Computed values

1. ZrWCo [Imma], (301) surface: DFT-r2SCAN work function φ 3.90 eV